Calculated properties

[r2SCAN] Mg₂AuSn intermetallic (P4/mmm, No. 123): 5d-projected local density of states at the Fermi level per eV per gold atom = 0.044, 5s-projected local density of states at the Fermi level per eV per tin atom = 0.089, 5p-projected local density of states at the Fermi level per eV per tin atom = 0.44
[r2SCAN] Fe3Pd4Cu2 (C2/m): 3d-projected local density of states at the Fermi level per eV per iron atom = 0.80, 4d-projected local density of states at the Fermi level per eV per palladium atom = 0.25, 3d-projected local density of states at the Fermi level per eV per copper atom = 0.088
[r2SCAN] Ca₈Pd₂Bi intermetallic (C2/m, No. 12): 3d-projected local density of states at the Fermi level per eV per calcium atom = 0.47, 4d-projected local density of states at the Fermi level per eV per palladium atom = 0.073, 6s-projected local density of states at the Fermi level per eV per bismuth atom = 0.017, 6p-projected local density of states at the Fermi level per eV per bismuth atom = 0.19
[r2SCAN] MgIn₃Ga₂ intermetallic (C2/m, No. 12): 5s-projected local density of states at the Fermi level per eV per indium atom = 0.11, 5p-projected local density of states at the Fermi level per eV per indium atom = 0.32, 4s-projected local density of states at the Fermi level per eV per gallium atom = 0.089, 4p-projected local density of states at the Fermi level per eV per gallium atom = 0.28
[r2SCAN] Ca₂Ir₃In₅ intermetallic (Cmc2₁, No. 36): 3d-projected local density of states at the Fermi level per eV per calcium atom = 0.27, 5d-projected local density of states at the Fermi level per eV per iridium atom = 0.48, 5s-projected local density of states at the Fermi level per eV per indium atom = 0.053, 5p-projected local density of states at the Fermi level per eV per indium atom = 0.35
[r²SCAN+rVV10] La₃N₂ (lanthanum nitride) (R-3m, No. 166): 5d-projected local density of states at the Fermi level per eV per lanthanum atom = 0.70, 4f-projected local density of states at the Fermi level per eV per lanthanum atom = 0.098, 2p-projected local density of states at the Fermi level per eV per nitrogen atom = 0.12
[r²SCAN+rVV10] SrPdNpSe₃ (strontium palladium neptunium selenide) (P2₁/m, No. 11): 4d-projected local density of states at the Fermi level per eV per strontium atom = 0.024, 4d-projected local density of states at the Fermi level per eV per palladium atom = 0.28, 6d-projected local density of states at the Fermi level per eV per neptunium atom = 0.042, 5f-projected local density of states at the Fermi level per eV per neptunium atom = 0.32, 4p-projected local density of states at the Fermi level per eV per selenium atom = 0.085
[r2SCAN] Ti₃RhZn₂ intermetallic (P4mm, No. 99): 3d-projected local density of states at the Fermi level per eV per titanium atom = 0.77, 4d-projected local density of states at the Fermi level per eV per rhodium atom = 0.62, 3d-projected local density of states at the Fermi level per eV per zinc atom = 0.013
[r²SCAN+rVV10] LaZrSb3 (Pbcm): 5d-projected local density of states at the Fermi level per eV per lanthanum atom = 0.28, 4f-projected local density of states at the Fermi level per eV per lanthanum atom = 0.068, 4d-projected local density of states at the Fermi level per eV per zirconium atom = 0.74, 5s-projected local density of states at the Fermi level per eV per antimony atom = 0.026, 5p-projected local density of states at the Fermi level per eV per antimony atom = 0.29
[r2SCAN] Ca₂Ni₃RuP₄ (calcium nickel ruthenium phosphide) (P-4m2, No. 115): 3d-projected local density of states at the Fermi level per eV per calcium atom = 0.33, 3d-projected local density of states at the Fermi level per eV per nickel atom = 0.59, 4d-projected local density of states at the Fermi level per eV per ruthenium atom = 1.22, 3p-projected local density of states at the Fermi level per eV per phosphorus atom = 0.38
[r2SCAN] La₃NiRh₈ intermetallic (R-3m, No. 166): 5d-projected local density of states at the Fermi level per eV per lanthanum atom = 0.32, 4f-projected local density of states at the Fermi level per eV per lanthanum atom = 0.055, 3d-projected local density of states at the Fermi level per eV per nickel atom = 0.99, 4d-projected local density of states at the Fermi level per eV per rhodium atom = 0.96
[r²SCAN+rVV10] InTi₃S₆ (indium titanium sulfide) (P-3m1, No. 164): 5s-projected local density of states at the Fermi level per eV per indium atom = 0.094, 5p-projected local density of states at the Fermi level per eV per indium atom = 0.39, 3d-projected local density of states at the Fermi level per eV per titanium atom = 0.68, 3p-projected local density of states at the Fermi level per eV per sulfur atom = 0.069